{"formula": "Cd2SnSiAs4", "sg": "I-42m, tetragonal", "case": "uniaxial [100] strain of +2.4%", "xc": "MACE-MPA-0 (machine-learned potential)", "lowest optical phonon frequency at Γ (imaginary shown as negative) [cm⁻¹]": 44.32}
{"formula": "FeAuF6", "sg": "R-3", "case": "on the lattice of RuAuF6", "xc": "DFT-PBEsol", "lowest optical phonon frequency at Γ (imaginary shown as negative) [cm⁻¹]": 77.25}
{"formula": "Na4KI5", "sg": "Immm, orthorhombic", "xc": "DFT-HSE06", "lowest optical phonon frequency at Γ (imaginary shown as negative) [cm⁻¹]": 28.49}
{"formula": "TaNb5", "sg": "Cmmm, orthorhombic", "case": "at the lattice parameters of TaMo5", "xc": "DFT-PBEsol", "lowest optical phonon frequency at Γ (imaginary shown as negative) [cm⁻¹]": 145.9}
{"formula": "Sc3CoIn2", "sg": "P4/mmm, tetragonal", "case": "+2.4% equibiaxial strain in (110)", "xc": "PET-OMat-S (machine-learned potential)", "lowest optical phonon frequency at Γ (imaginary shown as negative) [cm⁻¹]": 63.48}
{"formula": "LiCu2SbS4", "sg": "I-42m", "case": "on the lattice of LiCu2BiS4", "xc": "DFT-r2SCAN", "lowest optical phonon frequency at Γ (imaginary shown as negative) [cm⁻¹]": 78.25}
{"formula": "NaGaO2", "sg": "I-42d, tetragonal", "case": "(100)-plane biaxial strain: -3%, cell clamped out of plane", "xc": "DFT-PBEsol", "lowest optical phonon frequency at Γ (imaginary shown as negative) [cm⁻¹]": 161.2, "orientationally averaged electronic relative permittivity εr,∞": 3.202, "directionally averaged long-wavelength refractive index": 1.789}
{"formula": "BeZn3S4", "sg": "R3m, rhombohedral", "case": "uniaxial [1-100] strain of +1.6%", "xc": "DFT-r2SCAN", "lowest optical phonon frequency at Γ (imaginary shown as negative) [cm⁻¹]": 60.50, "orientationally averaged electronic relative permittivity εr,∞": 5.294, "directionally averaged long-wavelength refractive index": 2.301}
{"formula": "CCl2F2", "sg": "Fdd2, orthorhombic", "xc": "DFT (LDA)", "remark": "doubtful: it relaxed to a cell whose proportions differ from the given one's by over 8%", "lowest optical phonon frequency at Γ (imaginary shown as negative) [cm⁻¹]": 18.98}
{"formula": "MoNiGa", "sg": "Imma, orthorhombic", "xc": "PET-OMat-S (machine-learned potential)", "lowest optical phonon frequency at Γ (imaginary shown as negative) [cm⁻¹]": 85.26}
{"formula": "Cu2Al2S3Te", "sg": "C2, monoclinic", "xc": "PET-MAD-S 1.6 (machine-learned potential)", "lowest optical phonon frequency at Γ (imaginary shown as negative) [cm⁻¹]": 66.18}
{"formula": "Ge3Sn6C", "sg": "R3m, rhombohedral", "case": "at 3 GPa", "xc": "DFT-r2SCAN", "lowest optical phonon frequency at Γ (imaginary shown as negative) [cm⁻¹]": 24.12}
{"formula": "B20 CoSi", "sg": "P2_13, cubic", "case": "uniaxial [111] strain of +1.5%", "xc": "MACE-MPA-0 (machine-learned potential)", "lowest optical phonon frequency at Γ (imaginary shown as negative) [cm⁻¹]": 170.1}
{"formula": "SrMg2P2O8", "sg": "R-3, rhombohedral", "case": "at the lattice parameters of BaMg2P2O8", "xc": "DFT-PBEsol", "lowest optical phonon frequency at Γ (imaginary shown as negative) [cm⁻¹]": 10.27, "orientationally averaged electronic relative permittivity εr,∞": 2.835, "directionally averaged long-wavelength refractive index": 1.684, "linear birefringence (e-ray index minus o-ray index)": -0.001}
{"formula": "Li2GeS3", "sg": "Imm2, orthorhombic", "xc": "BLYP", "lowest optical phonon frequency at Γ (imaginary shown as negative) [cm⁻¹]": 101.2}
{"formula": "Cu2InGaSe2Te2", "sg": "C2, monoclinic", "case": "(001)-plane biaxial strain: +3%, cell clamped out of plane", "xc": "DFT-r2SCAN", "lowest optical phonon frequency at Γ (imaginary shown as negative) [cm⁻¹]": 50.76}